Mg14SnSb (magnesium tin antimonide) [Amm2, no. 38], under biaxial strain of -2.4% in the (001) plane by GGA-PBEsol => maximum distance from Sn to its first-shell neighbors 3.318 Å, lattice strain perpendicular to the (001) planes 1.686 %
ZnSnAl4O8 [C2/m], +0.75% biaxial strain in the (001) plane by GGA-PBEsol => maximum distance from Sn to its first-shell neighbors 2.285 Å, lattice strain perpendicular to the (001) planes -0.694 %
Si4GeC2Sn [Pm], +3% biaxial strain in the (100) plane by GGA-PBEsol => maximum distance from Sn to its first-shell neighbors 2.227 Å
Si3GeSn2 [Imm2] by r²SCAN => maximum distance from Sn to its first-shell neighbors 2.748 Å
ordered Sn0.4Ge0.6Se [C2/m, no. 12], under biaxial strain of -2% in the (001) plane by GGA-PBEsol => maximum distance from Sn to its first-shell neighbors 2.944 Å, lattice strain perpendicular to the (001) planes 1.459 %
Sn4SiC3 [Pmm2, no. 25], P = 1 GPa by rVV10 => maximum distance from Sn to its first-shell neighbors 3.013 Å, (V − V0)/V0 -1.749 %
ordered Sn0.5Ge0.5S0.25Te0.75 [Cm, no. 8], under biaxial strain of -2% in the (010) plane by GGA-PBE => maximum distance from Sn to its first-shell neighbors 3.305 Å, lattice strain perpendicular to the (010) planes 1.027 %
ordered Sn0.3125Ge0.3125Si0.375 [Cm, no. 8], under biaxial strain of +2.25% in the (001) plane by GGA-PBEsol => maximum distance from Sn to its first-shell neighbors 2.780 Å, lattice strain perpendicular to the (001) planes -1.689 %
ordered MgSn0.25Ge0.25Si0.5N2 [P1, no. 1], under uniaxial strain of +2.25% in the [100] direction by GGA-PBE => maximum distance from Sn to its first-shell neighbors 2.089 Å, mean lateral strain ε_lat -0.474 %
HfZr2SnO8 (hafnium zirconium tin oxide) [Amm2, no. 38] by GGA-PBE => maximum distance from Sn to its first-shell neighbors 2.087 Å
AgCuAu2Sn2 intermetallic [Cmcm, no. 63], under biaxial strain of +2.4% in the (001) plane by GGA-PBE => maximum distance from Sn to its first-shell neighbors 3.233 Å, lattice strain perpendicular to the (001) planes -2.709 %
Ba2TiSnO6 (barium titanium tin oxide) [Pmm2, no. 25], P = 9 GPa by GGA-PBE => maximum distance from Sn to its first-shell neighbors 2.082 Å, (V − V0)/V0 -5.967 %
KScSn2O6 (potassium scandium tin oxide) [Pmm2, no. 25], under biaxial strain of -1.5% in the (010) plane by GGA-PBE => maximum distance from Sn to its first-shell neighbors 2.132 Å, lattice strain perpendicular to the (010) planes 0.891 %
ordered Sn0.25Ge0.375Si0.375 [Cm, no. 8], under uniaxial strain of +1.2% in the [100] direction by GGA-PBEsol => maximum distance from Sn to its first-shell neighbors 2.782 Å, mean lateral strain ε_lat -0.229 %
ordered Sn1.5Ge0.5SiN4 [Pm, no. 6], under biaxial strain of +1% in the (100) plane by GGA-PBE => maximum distance from Sn to its first-shell neighbors 2.141 Å, lattice strain perpendicular to the (100) planes -0.912 %
Au3Ag2In2Sn3 [Pm], at 1.5 GPa by r²SCAN => maximum distance from Sn to its first-shell neighbors 3.726 Å, (V − V0)/V0 -2.121 %
ordered SnCdSe0.5Te1.5 [Pmm2, no. 25], under uniaxial strain of +1.2% in the [001] direction by rev-vdW-DF2 => maximum distance from Sn to its first-shell neighbors 3.257 Å, mean lateral strain ε_lat -0.324 %
Ag4PdCuSn2 intermetallic [Pm, no. 6], under biaxial strain of -0.75% in the (001) plane by GGA-PBEsol => maximum distance from Sn to its first-shell neighbors 3.005 Å, lattice strain perpendicular to the (001) planes 0.989 %
HfSn3O8 (hafnium tin oxide) [Cmmm, no. 65], under biaxial strain of -0.5% in the (001) plane by GGA-PBE => maximum distance from Sn to its first-shell neighbors 2.100 Å, lattice strain perpendicular to the (001) planes 0.350 %
HfSnO4 [Cmmm], +0.8% biaxial strain in the (100) plane by GGA-PBE => maximum distance from Sn to its first-shell neighbors 2.117 Å, lattice strain perpendicular to the (100) planes -0.336 %
Ag5InSnSb (silver indium tin antimonide) [Pmm2, no. 25], under biaxial strain of +3% in the (001) plane by GGA-PBEsol (remark: doubtful) => maximum distance from Sn to its first-shell neighbors 3.184 Å
PbCdSnTe3 (lead cadmium tin telluride) [Cm, no. 8], under uniaxial strain of +1.5% in the [100] direction by GGA-PBEsol => maximum distance from Sn to its first-shell neighbors 3.203 Å, mean lateral strain ε_lat -0.302 %
SnPtTe4 (tin platinum telluride) [P2/m, no. 10], under uniaxial strain of +2% in the [010] direction by PBE+D3(BJ) => maximum distance from Sn to its first-shell neighbors 3.001 Å, mean lateral strain ε_lat -0.676 %
ordered Sn0.5Ge0.5Si2N4 [Pm, no. 6], under uniaxial strain of +1.2% in the [100] direction by GGA-PBE => maximum distance from Sn to its first-shell neighbors 2.038 Å, mean lateral strain ε_lat -0.297 %